DFT results

dimerized Si(100) (2×1) with one Si-H bond on every dimer atom vs. a-SiO₂ with [OH] = 4.1 nm⁻², initial uptake of bis(acetylacetonato)dicarbonylruthenium with no inhibitor, precursor at 10 Pa by transition-state theory on HSE06-D3(BJ)//r2SCAN+rVV10 (no better than guessing on published processes) (remark: r2SCAN+rVV10 missed its lab check on sticking probabilities; first steps on ideal surfaces, not a film's selectivity; one patch of a glass that a learned potential made; the slab has a lower form; this approach missed its lab check on selectivity; uptake on H-terminated Si may be too low; uptake on SiO2 is rough) -> log10 of the uptake rate on hydrogen-terminated silicon relative to SiO₂ at 250 °C -4.7, log10 of the uptake rate on hydrogen-terminated silicon relative to SiO₂ at 350 °C -4.5